{"formula": "Ba3Ir4In4", "sg": "I-43m", "xc": "r2SCAN meta-GGA", "interband contribution to ε_2 at 0.5 eV": 45, "interband contribution to ε_2 at 0.75 eV": 37, "interband contribution to ε_2 at 1 eV": 13, "interband contribution to ε_2 at 1.25 eV": 17, "interband contribution to ε_2 at 1.5 eV": 18, "interband contribution to ε_2 at 2 eV": 14}
{"formula": "CrSnSeF2", "sg": "P4/mmm", "xc": "r2SCAN meta-GGA", "interband contribution to ε_2 at 0.5 eV": 8.4, "interband contribution to ε_2 at 0.75 eV": 9.6, "interband contribution to ε_2 at 1 eV": 9.2, "interband contribution to ε_2 at 1.25 eV": 13, "interband contribution to ε_2 at 1.5 eV": 18, "interband contribution to ε_2 at 2 eV": 19}
{"formula": "Heusler LuNi2Sn", "sg": "Fm-3m", "xc": "r2SCAN meta-GGA", "interband contribution to ε_2 at 0.5 eV": 44, "interband contribution to ε_2 at 0.75 eV": 30, "interband contribution to ε_2 at 1 eV": 28, "interband contribution to ε_2 at 1.25 eV": 24, "interband contribution to ε_2 at 1.5 eV": 22, "interband contribution to ε_2 at 2 eV": 16}
{"formula": "YCo2B2", "sg": "I4/mmm", "xc": "r2SCAN meta-GGA", "interband contribution to ε_2 at 3 eV": 8.8, "interband contribution to ε_2 at 5 eV": 7.8}
{"formula": "Pd4PtAu3", "sg": "I4/mmm", "xc": "r2SCAN meta-GGA", "interband contribution to ε_2 at 3 eV": 11, "interband contribution to ε_2 at 5 eV": 4.9}
{"formula": "La3Ir2Ga3", "sg": "Cmcm", "xc": "r2SCAN meta-GGA", "interband contribution to ε_2 at 3 eV": 13, "interband contribution to ε_2 at 5 eV": 7.3}
{"formula": "Ni9Ge4B2", "sg": "I-42m", "xc": "r2SCAN meta-GGA", "interband contribution to ε_2 at 3 eV": 10, "interband contribution to ε_2 at 5 eV": 10}
{"formula": "Y3Au2", "sg": "P4/mbm", "xc": "r2SCAN meta-GGA", "interband contribution to ε_2 at 0.5 eV": 67, "interband contribution to ε_2 at 0.75 eV": 48, "interband contribution to ε_2 at 1 eV": 49, "interband contribution to ε_2 at 1.25 eV": 40, "interband contribution to ε_2 at 1.5 eV": 28, "interband contribution to ε_2 at 2 eV": 13}
{"formula": "SrCuZn11", "sg": "C2/m", "xc": "r2SCAN meta-GGA", "interband contribution to ε_2 at 3 eV": 11, "interband contribution to ε_2 at 5 eV": 3.7}
{"formula": "ScMg2Rh4In", "sg": "P4/mmm", "xc": "r2SCAN meta-GGA", "interband contribution to ε_2 at 0.5 eV": 33, "interband contribution to ε_2 at 0.75 eV": 28, "interband contribution to ε_2 at 1 eV": 28, "interband contribution to ε_2 at 1.25 eV": 25, "interband contribution to ε_2 at 1.5 eV": 20, "interband contribution to ε_2 at 2 eV": 19}
{"formula": "CaNi2Zn10", "sg": "Fmmm", "xc": "r2SCAN meta-GGA", "interband contribution to ε_2 at 3 eV": 12, "interband contribution to ε_2 at 5 eV": 5.9}
{"formula": "Ba2PdPt4Ga3", "sg": "P-4m2", "xc": "r2SCAN meta-GGA", "interband contribution to ε_2 at 3 eV": 9.9, "interband contribution to ε_2 at 5 eV": 5.7}
{"formula": "Pt5SnP", "sg": "P4/mmm", "xc": "r2SCAN meta-GGA", "interband contribution to ε_2 at 3 eV": 19, "interband contribution to ε_2 at 5 eV": 7.6}
{"formula": "LiMgPd2In2", "sg": "P-3m1", "xc": "r2SCAN meta-GGA", "interband contribution to ε_2 at 3 eV": 9.4, "interband contribution to ε_2 at 5 eV": 6.1}
{"formula": "SrAg7Al5", "sg": "Imm2", "xc": "r2SCAN meta-GGA", "interband contribution to ε_2 at 0.5 eV": 121, "interband contribution to ε_2 at 0.75 eV": 68, "interband contribution to ε_2 at 1 eV": 50, "interband contribution to ε_2 at 1.25 eV": 39, "interband contribution to ε_2 at 1.5 eV": 29, "interband contribution to ε_2 at 2 eV": 20}
{"formula": "TiMnFeGa", "sg": "F-43m", "xc": "r2SCAN meta-GGA", "interband contribution to ε_2 at 0.5 eV": 43, "interband contribution to ε_2 at 0.75 eV": 41, "interband contribution to ε_2 at 1 eV": 29, "interband contribution to ε_2 at 1.25 eV": 18, "interband contribution to ε_2 at 1.5 eV": 28, "interband contribution to ε_2 at 2 eV": 19}
{"formula": "Zr3Au2Al", "sg": "P4/mmm", "xc": "r2SCAN meta-GGA", "interband contribution to ε_2 at 3 eV": 12, "interband contribution to ε_2 at 5 eV": 8.5}
{"formula": "NbNiP2", "sg": "Pnma", "xc": "r2SCAN meta-GGA", "interband contribution to ε_2 at 3 eV": 14, "interband contribution to ε_2 at 5 eV": 16}
{"formula": "La2Ni3PdGa4", "sg": "P-4m2", "xc": "r2SCAN meta-GGA", "interband contribution to ε_2 at 0.5 eV": 93, "interband contribution to ε_2 at 0.75 eV": 55, "interband contribution to ε_2 at 1 eV": 35, "interband contribution to ε_2 at 1.25 eV": 22, "interband contribution to ε_2 at 1.5 eV": 17, "interband contribution to ε_2 at 2 eV": 16}
{"formula": "Hf2Pt3", "sg": "I4/mmm", "xc": "r2SCAN meta-GGA", "interband contribution to ε_2 at 3 eV": 12, "interband contribution to ε_2 at 5 eV": 17}
{"formula": "LiLaMg2Ge2", "sg": "P-3m1", "xc": "r2SCAN meta-GGA", "interband contribution to ε_2 at 3 eV": 16, "interband contribution to ε_2 at 5 eV": 10}
{"formula": "NiRh2Ir", "sg": "I4/mmm", "xc": "r2SCAN meta-GGA", "interband contribution to ε_2 at 3 eV": 16, "interband contribution to ε_2 at 5 eV": 5.0}
{"formula": "Fe3PdN", "sg": "Pm-3m", "xc": "r2SCAN meta-GGA", "interband contribution to ε_2 at 3 eV": 15, "interband contribution to ε_2 at 5 eV": 9.6}
{"formula": "Hf6BAs2", "sg": "P-62m", "xc": "r2SCAN meta-GGA", "interband contribution to ε_2 at 3 eV": 11, "interband contribution to ε_2 at 5 eV": 12}
{"formula": "Pt6Cu5Ge", "sg": "Cmmm", "xc": "r2SCAN meta-GGA", "interband contribution to ε_2 at 0.5 eV": 47, "interband contribution to ε_2 at 0.75 eV": 36, "interband contribution to ε_2 at 1 eV": 26, "interband contribution to ε_2 at 1.25 eV": 22, "interband contribution to ε_2 at 1.5 eV": 20, "interband contribution to ε_2 at 2 eV": 19}
{"formula": "Y4SnN3", "sg": "P6_3/mmc", "xc": "r2SCAN meta-GGA", "interband contribution to ε_2 at 3 eV": 5.8, "interband contribution to ε_2 at 5 eV": 6.7}
{"formula": "CaLaRhPt", "sg": "Amm2", "xc": "r2SCAN meta-GGA", "interband contribution to ε_2 at 3 eV": 13, "interband contribution to ε_2 at 5 eV": 6.7}
{"formula": "Pt2AgAu9", "sg": "P4/mmm", "xc": "r2SCAN meta-GGA", "interband contribution to ε_2 at 0.5 eV": 46, "interband contribution to ε_2 at 0.75 eV": 37, "interband contribution to ε_2 at 1 eV": 25, "interband contribution to ε_2 at 1.25 eV": 19, "interband contribution to ε_2 at 1.5 eV": 16, "interband contribution to ε_2 at 2 eV": 13}
{"formula": "V7W6", "sg": "R-3m", "xc": "r2SCAN meta-GGA", "interband contribution to ε_2 at 0.5 eV": 88, "interband contribution to ε_2 at 0.75 eV": 50, "interband contribution to ε_2 at 1 eV": 46, "interband contribution to ε_2 at 1.25 eV": 37, "interband contribution to ε_2 at 1.5 eV": 33, "interband contribution to ε_2 at 2 eV": 32}
{"formula": "HoCo3Cu2", "sg": "P6/mmm", "xc": "r2SCAN meta-GGA", "interband contribution to ε_2 at 3 eV": 13, "interband contribution to ε_2 at 5 eV": 6.4}
{"formula": "TaVCr", "sg": "Imma", "xc": "r2SCAN meta-GGA", "interband contribution to ε_2 at 3 eV": 20, "interband contribution to ε_2 at 5 eV": 13}
{"formula": "La2SnSe5", "sg": "Pbam", "xc": "r2SCAN+rVV10", "interband contribution to ε_2 at 3 eV": 7.9, "interband contribution to ε_2 at 5 eV": 11}